Computed values

Calculations on polar orthorhombic (Pca21) ZrO2 with Zn on 6.25% of the cation sites and Mo on 6.25% of the cation sites (stress-free, one quasi-random Zr28Zn2Mo2O64 cell) with HSE06 (remark: not checked against measurements) yield a mean optical permittivity of 4.76.
With PBE0-D3(BJ)//ωB97X-D3(BJ), we obtain for the gas-phase abstraction Ir(EtCp)(CO)2 + Cl → Ir(cyclo[C(CH2CH2)CHCHCHCH])(CO)2 + HCl (remark: the same calculation in ωB97M-V missed its lab check on transition metals' reaction enthalpies) a reaction enthalpy at 298 K of -13.4 kJ/mol.
With r2SCAN ΔSCF on r2SCAN+rVV10 geometries, we obtain for a B atom (bonded to 3 F, and to N of the surface) of intact adsorbed BF3 on NH-terminated TiN(111) (1 ML of NH on the sites of the next N layer) (surface coverage 1.08 nm⁻²) (remark: not checked against measurements; an idealized termination) a core-level B 1s binding-energy shift (relative to B bonded to 3 F in gaseous BF3, after adding the adsorbate-free surface's work function) of -7.19 eV, an initial-state part of the B 1s shift (relative to B bonded to 3 F in gaseous BF3, after adding the adsorbate-free surface's work function) of -3.61 eV and a final-state (screening) part of the B 1s shift (relative to B bonded to 3 F in gaseous BF3, after adding the adsorbate-free surface's work function) of -3.58 eV.
With r2SCAN, we obtain for Pd on Si's site at the Frank partial of interstitial type in Si [Fd-3m] (Burgers vector 1/3⟨111⟩, line along ⟨110⟩, fault plane (111), core structure: 5/7 ring, with every atom fourfold, one defect per 15.4 Å of line) a distance from Pd to its nearest atom (at the core, charge 0) of 2.33 Å, a Löwdin charge of Pd (at the core, charge 0) of 0.41 e, a distance of its best site from the core's centre (charge 0) of 1.1 Å and an excess Voronoi volume of its best site in the clean core (charge 0) of -3.9 %.
Calculations on Ir_Mo defect 4.6 Å beneath the Si-terminated hexagonal MoSi$_{2}$(10-11) surface with r2SCAN+rVV10 on rescaled rev-vdW-DF2 geometries (remark: the same calculation in rev-vdW-DF2 missed its lab check on pure metals) yield a substitution energy (Ir taken from solid Ir, Mo returned to solid Mo) of 0.60 eV.
Calculations on Hf on Ga's site next to N on O's site in beta-Ga2O3 [C2/m] (charge 0, on the O site with 4 Ga at 1.87 to 2.07 Å and the Ga site with 6 O at 1.94 to 2.07 Å) with r2SCAN yield a Bader charge of O (one atom 3.0 Å from the defect's centre) of -1.31 e, a Bader charge of O (mean over 4 atoms 3.1 Å from the defect's centre) of -1.31 e, a Bader charge of O (mean over 2 atoms 3.8 Å from the defect's centre) of -1.30 e and a Bader charge of O (one atom 4.1 Å from the defect's centre) of -1.30 e.
With r2SCAN, we obtain for the Mg–H complex (Mg$_\text{Sc}$–H$_\text{i}$) in C-type Sc$_{2}$O$_{3}$ (charge 0, C1 symmetry, local vibrational mode: the 2nd highest of 3, a bend or wag of H across its bond to O) a harmonic wavenumber of 1192 cm-1 and a harmonic wavenumber (D in place of the defect's H) of 863 cm-1.
With r2SCAN, we obtain for a Zn atom (bonded to 4 O; 2.37 Å from the defect) at interstitial H (charge -1; as a hydroxyl; nearest metals Zn at 2.4 Å, In at 2.6 Å, In at 2.9 Å, In at 3.0 Å and In at 3.0 Å) in a-InZnO (In:Zn = 5:1) (remark: such values missed their lab check; a learned potential made the glass; the structure isn't a minimum in HSE06; it may ionize in a larger cell; metals trap two of the electrons, and in HSE06 such forms are almost never as stable as charge +1; includes a lasting rearrangement of the glass) a quadrupole coupling C_Q of ⁶⁷Zn of 15.7 MHz and a field-gradient asymmetry η of 0.30.
Calculations on the reaction N-H* + Sn(tBu)(NMe2)3 → N-Sn(tBu)(NMe2)2* + HNMe2 (first ligand exchange) on β-Si$_{3}$N$_{4}$(0001) surface with 6.0 NH$_{2}$/nm² and 6.0 NH/nm² (simulation box cross-sectional area: 1.50 nm2) with RPBE//r2SCAN+rVV10 (remark: r2SCAN+rVV10 missed its lab check on barriers; includes a rearrangement after desorption) yield an overall barrier (largest rise from any state to a later one, desorption included) of 2.41 eV.
Calculations on an O atom (bonded to 2 In and 2 Zn at 2.02 to 2.19 Å) in a-InZnO (In:Zn = 2:1) (undefected host, quenched structure no. 6) with HSE06 on r2SCAN geometries (remark: such values missed their lab check; a learned potential made the glass) yield a quadrupole coupling C_Q of ¹⁷O of -1.64 MHz.
Calculations on an H atom (neighbours Zn at 1.76 Å (which has 4 O), In at 1.86 Å (4 O), In at 2.38 Å (5 O); nearest O at 2.43 and 2.46 Å) at an O vacancy with one H 2.7 Å away (charge 0; as H on metal; the missing O was bonded to 1 In and 3 Zn; the metals nearest to the vacant site are Zn at 1.8 Å, Zn at 1.9 Å, Zn at 1.9 Å, In at 2.6 Å and In at 2.9 Å) in a-InZnO (In:Zn = 1:2) with LAK on r2SCAN geometries (remark: not checked against measurements; a learned potential made the glass; it may ionize in a larger cell; this form is never the stable one in HSE06) yield an isotropic ¹H hyperfine coupling of 35.8 MHz, a principal ¹H hyperfine value (smallest in size) of 34.3 MHz, a principal ¹H hyperfine value (middle in size) of 34.5 MHz and a principal ¹H hyperfine value (largest in size) of 38.6 MHz.
Calculations on F_i point defect near the interface of a-HfO$_{2}$ on a-InGa$_{3}$Zn$_{2}$O$_{8}$ (5.4 Å inside a-InGa$_{3}$Zn$_{2}$O$_{8}$ from interface 1, coordinated by 1 Ga (q = +1) or 2 Zn (q = -1), E$_{F}$ = E$_{V}$ of a-InGa$_{3}$Zn$_{2}$O$_{8}$, F$_{2}$ molecule reference) with HSE06 (remark: one site in one model; not checked against measurements) yield a formation energy (charge 0) of -0.44 eV and a formation energy (charge -1) of 0.33 eV.
Calculations on the Ti–Y complex (Ti$_\text{Hf}$–Y$_\text{Hf}$) in HfSiO$_{4}$ [I4$_{1}$/amd, #141] (charge 0, spin 1/2, about C1 symmetry, nucleus: Hf with 8 O at 2.08 to 2.69 Å, 4.74 Å from the atom with the most spin) with r2SCAN on HSE06 geometries (remark: the isotropic part lacks core polarization) yield an isotropic ¹⁷⁷Hf hyperfine coupling a of -6.22 MHz and an axial ¹⁷⁷Hf hyperfine coupling b (A∥ = a + 2b) of 0.71 MHz.
Calculations on a Zn atom (neighbours O at 2.00, 2.01, 2.09 and 2.21 Å; H at 1.71 Å; nearest metal Zn at 2.85 Å; 1.71 Å from the defect) at interstitial H (charge -1; as H on metal; nearest metals Zn at 1.7 Å, In at 1.9 Å, Zn at 2.2 Å, Zn at 3.3 Å and Zn at 3.3 Å) in amorphous 5:1:6 indium-gallium-zinc oxide with r2SCAN (remark: such values missed their lab check; a learned potential made the glass; usually not the lowest form at this charge) yield a quadrupole coupling C_Q of ⁶⁷Zn of 17.8 MHz and a field-gradient asymmetry η of 0.69.
Calculations on a wurtzite-type Al$_{0.86}$B$_{0.14}$N(0001) layer contacted on both sides by grounded WSi$_{2}$(110) electrodes (8 cation planes thick, ordered alloy with zigzag chains of the rarer cation, tetragonal WSi2 strained to fit the film, single domain, planes counted from the interface that the polarization points away from) with r2SCAN+rVV10 (remark: not checked against measurements; an interface reacted) yield a mean cation Bader charge in cation plane 7 of 2.37 e and a mean cation Bader charge in cation plane 8 of 2.24 e.
With r2SCAN+rVV10, we obtain for the band of the bend of OH bonded to Si (mixed with the motion of the slab's own bonds; Si-O stretch of OH bonded to Si; the lower in wavenumber of 2 such; one mode per cell) at the reacting site after the step Mg-O-H* + HfCl4 → Mg-O-HfCl3* + HCl (earlier: MgCp2 binds at O-H and loses Cp as CpH, then H2O replaces the grafted group's Cp with OH, releasing CpH) on α-cristobalite SiO$_{2}$(101) surface with 4.9 single silanol groups per nm² (computational cell 1.6 nm² in area) (remark: the product may have lower forms; less sure, as it couples to atoms that were held) a share of the named motion in the band of 56 %.
With r2SCAN, we obtain for bcc Mo Σ5 (001) twist grain boundary containing Ta (solute on the Mo site 1.7 Å away from the interface plane, boundary area of 0.99 nm² per solute atom) (remark: this method missed its lab check) a segregation energy from a substitutional site in bulk Mo (negative if bound) of 0.11 eV.
Calculations on an O atom (bonded to W) of intact adsorbed WOCl4 on Ir(111)-(2×2) with 0.25 ML of O in fcc sites (surface coverage 0.98 nm⁻²) with r2SCAN+rVV10 (remark: partly dissociated, with a bond stretched by over 18%; at best metastable, as a reacted form is lower; a bond of the surface opens) yield a bond length O-W of 1.69 Å and a height above the adsorbate-free surface's top heavy atom of 3.0 Å.
Calculations on an O atom (bonded to 2 Ga and 1 Zn; 3.53 Å from the defect) at interstitial H (charge -1; as a hydroxyl; nearest metals Zn at 2.3 Å, Ga at 2.4 Å, Zn at 2.9 Å, Ga at 2.9 Å and Ga at 3.1 Å) in a-GaZnO (Ga:Zn = 2:1) with HSE06 on r2SCAN geometries (remark: such values missed their lab check; a learned potential made the glass; metals trap two of the electrons; includes a lasting rearrangement of the glass) yield a quadrupole coupling C_Q of ¹⁷O of 5.86 MHz.
Calculations on an O vacancy holding one H in amorphous In-Ge oxide (In:Ge = 5:1) (site-averaged) with HSE06 + transition-state theory with r2SCAN prefactors (remark: a learned potential made the glass; not checked against measurements; in r2SCAN it would probably ionise first at some sites) yield a log10 of the lowest-barrier hop's rate per second (charge +1, H moves among the metals, at 100 °C) of -6.5, a log10 of the lowest-barrier hop's rate per second (charge +1, H moves among the metals, at 250 °C) of -1.0 and a log10 of the lowest-barrier hop's rate per second (charge +1, H moves among the metals, at 400 °C) of 2.0.
With r2SCAN+rVV10, we obtain for a bilayer of boron phosphide on MoSSe (Se-Mo-S from the bottom) sliding from AbA Ba to AbA Cb stacking (site letters run upward, cations lowercase and anions uppercase, layers constrained to equal in-plane lattice constants) (remark: not checked against measurements) an interlayer binding energy (in AbA Cb stacking) of 20.25 meV/Å², a sliding barrier (out of AbA Cb stacking) of 25.94 meV per unit cell, a sliding barrier per area (out of AbA Cb stacking) of 2.897 meV/Å², a sliding barrier (out of AbA Ba stacking) of 0.36 meV per unit cell and a peak interlayer shear stress (out of AbA Cb stacking) of 529 MPa.
With r2SCAN ΔSCF on r2SCAN+rVV10 geometries, we obtain for a Ta atom (in C10H30N5Ta; bonded to 5 N, and to O of the surface) of reacted Ta(NMe2)5 (split into C8H24N4Ta (on Hf and O) and C2H6N (on Hf)) on pristine monoclinic HfO$_{2}$(001) (surface coverage 0.95 nm⁻²) (remark: not checked against measurements; the surface is metastable, as it has a lower form; includes a rearrangement of the slab; other products may be lower; less sure for a transition metal in a compound) a core-level Ta 4f7/2 binding-energy shift (relative to Ta bonded to 5 N in gaseous Ta(NMe2)5) of 1.30 eV, an initial-state part of the Ta 4f7/2 shift (relative to Ta bonded to 5 N in gaseous Ta(NMe2)5) of 2.23 eV and a final-state (screening) part of the Ta 4f7/2 shift (relative to Ta bonded to 5 N in gaseous Ta(NMe2)5) of -0.93 eV.
Calculations on HfO$_{2}$:Ce (Pca2₁, Ce on 12.5% of cation sites) (film orientation (001), +2% biaxial strain, single quasi-random Hf$_{28}$Ce$_{4}$O$_{64}$ supercell, lowest unconstrained path located for switching 32 formula units) with r2SCAN (remark: not checked against measurements; the path passes a structure below both polar states) yield a switching barrier of 10.4 meV per formula unit.
Calculations on an O atom (bonded to 1 In, 2 Ga and 1 Zn; 2.77 Å from the defect) at an O vacancy holding one H (charge +1; as H on metal; the missing O was bonded to 1 In and 2 Ga; nearest metals Ga at 1.8 Å, In at 1.9 Å, Ga at 2.8 Å, Ga at 3.3 Å and Ga at 3.4 Å) in amorphous 2:3:1 indium-gallium-zinc oxide with HSE06 on r2SCAN geometries (remark: such values missed their lab check; a learned potential made the glass; the sign means little, as η is near 1) yield a quadrupole coupling C_Q of ¹⁷O of -2.67 MHz.
With HSE06, we obtain for the F–vacancy complex (F$_\text{O}$–v$_\text{Zr}$) in ZrSiO$_{4}$ [I4$_{1}$/amd, #141] (charge 0, spin 1/2, about C1 symmetry, nucleus: Zr with 8 O at 2.13 to 2.28 Å, 4.16 Å from the atom with the most spin) (remark: this charge is never the stable one; the isotropic part is numerically unsure by about 3 MHz; the isotropic part lacks core polarization) an isotropic ⁹¹Zr hyperfine coupling a of 0.88 MHz.
With CCSD(T)//ωB97X-D3(BJ), we obtain for the gas-phase dissociative ionization e⁻ + S(NEtMe)2 → S(NEtMe) + NEtMe⁺ (rearranged) + 2 e⁻ (remark: not checked against measurements) a thermochemical threshold energy at 0 K of 7.29 eV.
Calculations on the Cd–vacancy complex (Cd$_\text{Ga}$–v$_\text{P}$) in zinc-blende GaP [F-43m, #216] (charge +2, atom: P with 3 Ga at 2.32 to 2.36 Å and 1 Cd at 2.45 Å, 2.4 Å from the defect) with r2SCAN ΔSCF (remark: such values missed their lab check, which had only other elements; one k-point can split like atoms by about 0.3 eV) yield a core-level P 2p binding-energy shift (relative to the perfect crystal) of 0.16 eV, an initial-state part of the P 2p shift (relative to the perfect crystal) of 0.17 eV and a final-state (screening) part of the P 2p shift (relative to the perfect crystal) of -0.01 eV.
With r2SCAN, we obtain for Ca diffusion via vacancies in NiSi [Pnma, #62] (Si sublattice, paired with V_Si, lattice parameters b < a < c) (remark: this method missed its lab check; an upper bound) an activation energy of diffusion at a fixed vacancy concentration of 0.76 eV.
With transition-state theory on HSE06//r2SCAN+rVV10 with r2SCAN+rVV10's prefactor, we obtain for a single Ga adatom on clean InP(110) (remark: the same calculation in r2SCAN+rVV10 missed its lab check on barriers) a rate per path of hopping in the second easiest direction (25 °C) of 6.1e+06 s⁻¹, a rate per path of hopping in the second easiest direction (100 °C) of 7.7e+07 s⁻¹, a rate per path of hopping in the second easiest direction (250 °C) of 1.4e+09 s⁻¹ and a rate per path of hopping in the second easiest direction (400 °C) of 6.9e+09 s⁻¹.
With HSE06, we obtain for the Al–P complex (Al$_\text{Ge}$–P$_\text{Ge}$) in α-quartz GeO$_{2}$ (energetically preferred configuration in each charge state) (remark: the supercell may bias an open shell's anisotropy; not checked against measurements) a change in formation energy at a hydrostatic volume change of -1.5% (charge +1, Fermi level at the valence band top) of -26 meV, a change in formation energy at a hydrostatic volume change of +1.5% (charge +1, Fermi level at the valence band top) of 25 meV, a change in formation energy at -2% biaxial strain in the (001) plane (charge +1, Fermi level at the valence band top) of -33 meV, a change in formation energy at +2% biaxial strain in the (001) plane (charge +1, Fermi level at the valence band top) of 51 meV, a change in formation energy at -1% strain under uniaxial stress along [100] in the most favourable orientation (charge +1, Fermi level at the valence band top) of -22 meV and a change in formation energy at +1% strain under uniaxial stress along [100] in the most favourable orientation (charge +1, Fermi level at the valence band top) of -2 meV.
Calculations on a suspended (111)-oriented film, 0.69 nm in thickness, of Al$_{2}$Au [Fm-3m, #225] (6 atomic layers, Al termination top and bottom, bulk-truncated d$_{12}$(Al–Au) = 0.87 Å) with r2SCAN (remark: this method missed its lab check on elements' work functions) yield a work function of 4.45 eV.
With ωB97M-V//ωB97X-D3(BJ), we obtain for the gas-phase proton-transfer reaction SiH$_{2}$I$_{2}$ + PH$_{3}$ → PH$_{2}$SiH$_{2}$I + HI a reaction enthalpy at 298 K of 54.1 kJ/mol, a Gibbs energy of reaction at 100 °C and 1 bar of 53.1 kJ/mol, a Gibbs energy of reaction at 200 °C and 1 bar of 52.5 kJ/mol, a Gibbs energy of reaction at 300 °C and 1 bar of 51.7 kJ/mol and a Gibbs energy of reaction at 400 °C and 1 bar of 50.7 kJ/mol.